Computed values

r2SCAN molecular dynamics run on ordered In0.5Ga0.5As, Ga primary knock-on atom (PKA), [-0.75 1 0.93] kick in CuAu-ordered zinc blende, 144-atom cell, T = 0 K, struck atom bonded to 4 As, 65° from the nearest bond, line passing 2.0 Å from the In atom 3.6 Å ahead (remark: not checked against measurements; from the kinematics of one head-on collision with a free atom) finished: E_min of H ions to transfer Ed (any surviving defect) = 141 eV, E_min of He ions to transfer Ed (any surviving defect) = 38.6 eV, E_min of B ions to transfer Ed (any surviving defect) = 17.1 eV, E_min of F ions to transfer Ed (any surviving defect) = 11.8 eV, E_min of Ar ions to transfer Ed (any surviving defect) = 8.56 eV, E_min of As ions to transfer Ed (any surviving defect) = 7.94 eV